Simulation summary

Task: estimate the rVV10 result for CH7Ga3O (P-1) (-1.2% biaxial strain in the (010) plane).
Answer: lattice constant a 6.387 Å, cell parameter along the b axis 6.951 Å, lattice constant c 8.482 Å, mass per unit volume 2.346 g/cc, nearest-neighbor distance averaged over all atoms 1.505 Å and minimum first-shell distance around Ga 1.552 Å